{"compound": "Al4TeSe2S", "space_group": "P3m1", "method": "PBE+D3(BJ)", "hole mass (harmonic mean over directions) [m_e]": 0.310, "shear modulus (Hill average) [GPa]": 18.60, "Young's modulus (Hill average) [GPa]": 46.24, "elastic constant C11 [GPa]": 90.74, "elastic constant C12 [GPa]": 24.20}
{"compound": "K2TaNbO6 (potassium tantalum niobium oxide)", "space_group": "Fm-3m, cubic", "method": "DFT (PBEsol)", "remark": "doubtful", "hole mass (harmonic mean over directions) [m_e]": 1.448}
{"compound": "vaterite calcium carbonate (Ama2 model)", "system": "+2% biaxial strain in the (001) plane", "method": "DFT (PBE)", "remark": "doubtful", "hole mass (harmonic mean over directions) [m_e]": 2.994}
{"compound": "MgCd3SSe3", "space_group": "R3m", "system": "+3.6% shear strain between [1-100] and [11-20]", "method": "optB88-vdW", "hole mass (harmonic mean over directions) [m_e]": 0.284}
{"compound": "Sr2CaTi3O9 (strontium calcium titanium oxide)", "space_group": "P4/mmm, tetragonal", "system": "at 1.5 GPa", "method": "LAK", "remark": "doubtful", "hole mass (harmonic mean over directions) [m_e]": 1.162}
{"compound": "cubic ScPb2TaO6", "method": "rSCAN", "hole mass (harmonic mean over directions) [m_e]": 0.500}
{"compound": "Cs2LiLuCl6", "space_group": "R-3m", "method": "r2SCAN meta-GGA", "hole mass (harmonic mean over directions) [m_e]": 1.907}
{"compound": "Ge2 O8 Si1 Sn1", "space_group": "Imm2, orthorhombic", "method": "DFT (PBEsol)", "hole mass (harmonic mean over directions) [m_e]": 1.312}